transition-state theory on HSE06-D3(BJ)//r2SCAN+rVV10 predicts that the reaction OH* + triazole → C2H2N3* + H2O (triazole = 1,2,4-triazole) on a-SiO<sub>2</sub> with an OH site density of 4.1 sites/nm² (1.45 nm² cell, gas at 10 Pa) (remark: r2SCAN+rVV10 missed its lab check on sticking probabilities; one patch of a glass that a learned potential made; the slab has a lower form) has an Arrhenius activation energy of the reaction from the adsorbed state at 250 °C of 1.43 eV, a log10 of the first-order rate constant for reaction of the adsorbed species, in s⁻¹, at 250 °C of -2.4, a log10 of the reverse rate constant in s⁻¹ at 250 °C of 5.7 and a log10 of the reaction probability at 250 °C of -8.7.

HSE06-D3//r2SCAN+rVV10 predicts that fluorinated α-Al<sub>2</sub>O<sub>3</sub>(0001) (15.3 bridging F/nm²) with adsorbed CH<sub>2</sub> (coverage 0.73 per nm², intact) (remark: not checked against measurements; at best metastable, as a reacted form is lower in r2SCAN+rVV10; a bond of the surface opens) has an adsorption energy E<sub>ads</sub> (negative = exothermic) of -0.32 eV.

DFT (PBEsol) gives wurtzite AlN with Lu on 33.3% of the cation sites ((0001) film at +1% biaxial strain, one quasi-random Al32Lu16N48 cell) (remark: not checked against measurements) a lattice parameter a of 3.350 Å and a c of 5.038 Å.

RPBE gives near-interface V_O, a-Al<sub>2</sub>O<sub>3</sub> on bixbyite In<sub>2</sub>O<sub>3</sub>(001) (5.2 Å into the amorphous Al2O3 from interface 1, total charge 0, reaction: the O vacancy + H2 → 2 H on its cations) (remark: one path at one site in one model; not checked against measurements) a forward barrier height of 0.99 eV, a reverse barrier of 2.16 eV and an E<sub>FS</sub> − E<sub>IS</sub> of -1.17 eV.

hybrid DFT (HSE06) predicts that interstitial S in C (space group Fd-3m) (in the lowest form on its migration path) (remark: the same calculation in r2SCAN missed its lab check) has an Ω<sub>rel</sub> at q = 0 of 16.6 Å³.

HSE06 ΔSCF on r2SCAN+rVV10 geometries predicts that a surface Hf atom (bonded to 6 O, and to O of the adsorbate; 1.1 Å below the adsorbate-free surface's top heavy atom) beside intact adsorbed EtOH on bare m-HfO<sub>2</sub>(001) surface (coverage 0.95 per nm²) (remark: its lab check passed, but had no case like this; the surface is metastable, as it has a lower form; its calibration, in a metal, may not carry over; at best metastable, as a reacted form is lower; less sure for a transition metal in a compound) has a Hf 4f7/2 core-electron binding energy (CEBE) from the adsorbate-free substrate's vacuum level on a scale anchored to one measured line of 22.23 eV.

r2SCAN-D4/SMD//B3LYP-D4 gives the aqueous cleavage of the Si-C bond of Si(OH)3-CH2SiH3 (a cluster model of SiC or SiCO) by water (3 further explicit waters, in pure water, associative path) (remark: this method missed its lab check) a relative Gibbs energy of the pre-reactive complex (25 °C, separated reactants as zero) of 6.9 kJ/mol, a Gibbs energy of the addition intermediate at 25 °C measured from the isolated reactants of 96.7 kJ/mol, a ΔG(TS2) vs. separated reactants (Si–C scission, 2 H transfers, 25 °C) of 166.6 kJ/mol and a Gibbs free energy of the product complex relative to the separated reactants at 25 °C of -74.8 kJ/mol.

r2SCAN+rVV10//rev-vdW-DF2 predicts that the reaction Mo(PF)F* → Mo(PF)* + F* on Mo(110) (remark: the same calculation in rev-vdW-DF2 missed its lab check) has an activation barrier relative to the adsorbed reactant of 0.60 eV.

BEEF-vdW on rescaled rev-vdW-DF2 geometries predicts that Ta in place of one Rh atom 2.3 Å below the Al/Rh-terminated RhAl(110) surface (remark: the same calculation in rev-vdW-DF2 missed its lab check on pure metals) has an E<sub>sub</sub> (Ta replacing Rh, solid Ta and Rh as references) of 2.68 eV and a segregation energy E<sub>seg</sub> with respect to the same type of site at a depth of 4.3 Å (negative if this site is favoured) of -0.79 eV.

HSE06 on r2SCAN geometries predicts that an O atom (bonded to 1 In, 2 Ga and 1 Zn; 2.65 Å from the defect) at an O vacancy holding one H (charge +1; as H on metal; the missing O was bonded to 3 In and 1 Zn; nearest metals Zn at 1.8 Å, In at 2.2 Å, In at 2.3 Å, In at 2.5 Å and Zn at 3.0 Å) in a-InGaZnO<sub>4</sub> (remark: such values missed their lab check; a learned potential made the glass) has a ¹⁷O quadrupolar coupling constant C_Q of 1.45 MHz.

rev-vdW-DF2//r2SCAN+rVV10 predicts that tricarbonyl(trimethylenemethane)ruthenium adsorbed on a full inhibitor layer of 1-hexyne (bound by BuCCH → C6H9* + ½ H2; 5.6 per nm²) on TiN (100), bare (1.78 nm² cell) (remark: not checked against measurements; its electronic state is in doubt) has an adsorption energy for molecular (undissociated) adsorption, negative if favourable of -0.35 eV.

LAK + Landauer transport predicts that C_i at the asymmetric 64° GB (8 -9 1 12)/(3 2 -5 -18), hcp Ru (site ranked 44 of 106 from the most stable by a learned potential, 0.8 solute atoms per nm²) (remark: the same calculation in r2SCAN missed its lab check on pure metals' clean boundaries) has a segregation-induced change in GB specific resistance of 0.036 fΩ m², a resistance–area product (RA) of 0.735 fΩ m², a mean electron reflection probability for incidence from the (8 -9 1 12) grain of 55.1 %, a mean electron reflection probability for incidence from the (3 2 -5 -18) grain of 56.9 % and a Landauer conductance per unit area of 0.7621 ×10¹⁵ S/m².